{"formula": "monoclinic Li2MnIrO6", "sg": "C2", "xc": "r2SCAN+U", "ΔE_f [eV atom⁻¹]": -1.57}
{"formula": "monoclinic Rb2KPuBr6", "sg": "P21/c", "xc": "r2SCAN+U", "ΔE_f [eV atom⁻¹]": -2.03}
{"formula": "cubic LaBe13", "sg": "Fm-3c", "xc": "r²SCAN", "ΔE_f [eV atom⁻¹]": -0.14}
{"formula": "orthorhombic Ba3Mg4Zn4", "sg": "Immm", "xc": "r²SCAN", "ΔE_f [eV atom⁻¹]": -0.11}
{"formula": "cubic ordered Zr0.5Ti0.5Al2", "sg": "F-43m", "xc": "r²SCAN", "ΔE_f [eV atom⁻¹]": -0.49}
{"formula": "rhombohedral Sc4IrCu2Al", "sg": "R-3m", "xc": "r²SCAN", "ΔE_f [eV atom⁻¹]": -0.57}
{"formula": "tetragonal TaV5Rh2", "sg": "P-4m2", "xc": "r²SCAN", "ΔE_f [eV atom⁻¹]": -0.34}
{"formula": "rhombohedral Rb4CeAc3S8", "sg": "R-3m", "xc": "r2SCAN+rVV10", "ΔE_f [eV atom⁻¹]": -2.17}
{"formula": "Sc6Sn2CO", "sg": "Fm-3m", "xc": "r²SCAN", "ΔE_f [eV atom⁻¹]": -1.28}
{"formula": "orthorhombic ScZrIr2Ga4", "sg": "Amm2", "xc": "r²SCAN", "ΔE_f [eV atom⁻¹]": -0.78}
{"formula": "orthorhombic SrPmAl3O7", "sg": "Cmm2", "xc": "r²SCAN", "ΔE_f [eV atom⁻¹]": -3.43}
{"formula": "hexagonal Sc5Ge3S", "sg": "P63/mcm", "xc": "r²SCAN", "ΔE_f [eV atom⁻¹]": -1.20}
{"formula": "tetragonal Li2La2O2TeSe", "sg": "P4mm", "xc": "r²SCAN", "ΔE_f [eV atom⁻¹]": -2.60}
{"formula": "Mg4TiAu5", "sg": "Pmmm", "xc": "r²SCAN", "ΔE_f [eV atom⁻¹]": -0.57}
{"formula": "Tl3HCl4", "sg": "Pmn21", "xc": "r2SCAN+rVV10", "ΔE_f [eV atom⁻¹]": -1.03}
{"formula": "tetragonal Sc3Rh5B2", "sg": "P4/mbm", "xc": "r²SCAN", "ΔE_f [eV atom⁻¹]": -0.94}
{"formula": "triclinic C15H14F3N3O3", "sg": "P-1", "xc": "r2SCAN+rVV10", "ΔE_f [eV atom⁻¹]": -0.29}
{"formula": "hexagonal Y3Se", "sg": "P-6m2", "xc": "r2SCAN+rVV10", "ΔE_f [eV atom⁻¹]": -0.93}
{"formula": "monoclinic TiSbTe4", "sg": "C2/m", "xc": "r2SCAN+rVV10", "ΔE_f [eV atom⁻¹]": -0.42}
{"formula": "LaPt3Al5", "sg": "Pnma", "xc": "r²SCAN", "ΔE_f [eV atom⁻¹]": -1.12}
{"formula": "monoclinic Ba2Pd6AgSb", "sg": "C2/m", "xc": "r²SCAN", "ΔE_f [eV atom⁻¹]": -0.52}
{"formula": "orthorhombic Mg2NiRhSb2", "sg": "Ibam", "xc": "r²SCAN", "ΔE_f [eV atom⁻¹]": -0.47}
{"formula": "hexagonal CaPd12", "sg": "P6/mmm", "xc": "r²SCAN", "ΔE_f [eV atom⁻¹]": -0.08}
{"formula": "orthorhombic V11Ir", "sg": "Immm", "xc": "r²SCAN", "ΔE_f [eV atom⁻¹]": -0.21}